We ran RPBE//rev-vdW-DF2 on the elementary step SiH₃Cl* → SiH₃* + Cl* on the Ni/Si-terminated NiSi(111) surface precovered by 1.3 iPr-amd nm⁻² (1.54 nm² cell, iPr-amd: N,N'-diisopropylacetamidinate) (remark: an adsorbed state may be short-lived; only an estimate, as no saddle converged; the reactant is unbound in this method, so this means little) and found that its activation energy from the adsorbed reactant is 0.91 eV.
When CH₃(a) → CH₂(a) + H(a) on Al-terminated Al₃Ti(110) predosed to a coverage of 12.1 C atoms/nm² (in-plane cell area 1.4 nm²) is calculated with optB88-vdW//rev-vdW-DF2 (remark: the same calculation in rev-vdW-DF2 missed its lab check on clean surfaces' barriers; the surface itself rearranges; the layer rearranges into a lower form than its reference; the layer has a lower arrangement that the search missed; counts from the reactant's rearranged layer; the search may have missed a lower arrangement of the layer; may include a further rebuilding of the surface), the activation energy from the adsorbed reactant is 1.21 eV.
When SiH₃CH₃(a) → SiH₂CH₃(a) + H(a) on Si-terminated NiSi₂(111) predosed to a coverage of 9.5 Cl atoms/nm² (in-plane cell area 1.15 nm²) is calculated with optB88-vdW//rev-vdW-DF2 (remark: the same calculation in rev-vdW-DF2 missed its lab check on clean surfaces' barriers; the surface itself rearranges; the layer rearranges into a higher form than its reference, and a lower one may exist), the activation energy from the adsorbed reactant is 1.77 eV, the transition-state energy relative to the separately adsorbed products is 1.11 eV and the transition-state level on the energy profile, with the gas-phase reactant as zero is 1.44 eV.
When CH₃CH(CH₃)OH* → CH₃C(CH₃)OH* + H* on Ru(0001) already carrying 2.9 × 10¹⁴ CH₂CHCH₂/cm² (in-plane cell area 1.02 nm²) is calculated with r²SCAN+rVV10//rev-vdW-DF2 (remark: the same calculation in rev-vdW-DF2 missed its lab check on clean surfaces' barriers), the activation energy from the adsorbed reactant is 0.94 eV.
We ran r²SCAN+rVV10//rev-vdW-DF2 on the reaction CH2CNH* → CH2CN* + H* on Co/Si-terminated CoSi2(110) (remark: the same calculation in rev-vdW-DF2 missed its lab check) and found that its activation energy from the adsorbed reactant is 1.34 eV and its transition-state level on the energy profile, with the gas-phase reactant as zero is -1.34 eV.
When the reaction IrF6* → IrF5* + F* on Si-terminated IrSi(011) (axes b < a < c) precovered with 7.6 Cl per nm² (1.57 nm² cell) is calculated with optB88-vdW//rev-vdW-DF2 (remark: the same calculation in rev-vdW-DF2 missed its lab check on clean surfaces' barriers; the barrier may be too high, as the path starts above the reactants' lowest state; the layer rearranges into a higher form than its reference, and a lower one may exist; the saddle is mainly another motion than the bond's breaking), the activation energy from the adsorbed reactant is 0.30 eV.
We ran optB88-vdW//rev-vdW-DF2 on the reaction AlH3(N(CH3)3)* → AlH3* + N(CH3)3* on Ir(111) precovered with 1.9 hfac per nm² (1.61 nm² cell, hfac: hexafluoroacetylacetonate) (remark: the same calculation in rev-vdW-DF2 missed its lab check on clean surfaces' barriers; it may split as it lands; the barrier may be too high, as the path starts above the reactants' lowest state; only an estimate, as no saddle converged; further bonds break past the saddle) and found that its activation energy from the adsorbed reactant is 2.32 eV.
We ran rev-vdW-DF2 on the surface reaction SiClF₂(a) → SiClF(a) + F(a) on the Si termination of HfSi(210) (unit cell axes b < c < a) (remark: this method missed its lab check) and found that its activation energy from the adsorbed reactant is 0.30 eV.
When the reaction Al(CH2CHCH2)(C2H5)* → Al(CH2CHCH2)* + C2H5* on Al-terminated NiAl(100) is calculated with r²SCAN+rVV10//rev-vdW-DF2 (remark: the same calculation in rev-vdW-DF2 missed its lab check; the barrier may be far too high, as the path may not begin at the reactant's lowest pose), the activation energy from the adsorbed reactant is 1.04 eV.
We ran r²SCAN+rVV10//rev-vdW-DF2 on the surface step chd* → cyclo[CH₂CHCHCHCHCH]* + H* on the Mo(110) surface carrying 8.0 preadsorbed Cl per nm² (1.12 nm² cell, chd: 1,3-cyclohexadiene) (remark: the same calculation in rev-vdW-DF2 missed its lab check on clean surfaces' barriers; the barrier may be too low, as DFT didn't follow the whole path) and found that its activation energy from the adsorbed reactant is 1.30 eV and its transition-state level on the energy profile, with the gas-phase reactant as zero is 0.86 eV.
We ran RPBE//rev-vdW-DF2 on the reaction Rh(cod)(Cp)* → Rh(Cp)* + cod* on Rh(111) precovered with 7.6 O per nm² (1.57 nm² cell, cod: 1,5-cyclooctadiene) (remark: the layer rearranges into a higher form than its reference, and a lower one may exist; the layer has a lower arrangement that the search missed; the saddle has no imaginary mode on a rigid slab; the search may have missed a lower arrangement of the layer; DFT didn't follow the whole path; the reactant is unbound in this method, so this means little) and found that its activation energy from the adsorbed reactant is 2.40 eV.
We ran RPBE//rev-vdW-DF2 on the reaction Sc(Me-amd)Cp2* → Sc(Me-amd)(Cp)* + (Cp)* on Sc/Si-terminated ScSi(010) (axes c < a < b) (Me-amd: N,N'-dimethylacetamidinate) (remark: an adsorbate's ring lies on the surface, and has nearly left its metal; the top lies below the separated reactants or products) and found that its activation energy from the adsorbed reactant is -0.04 eV.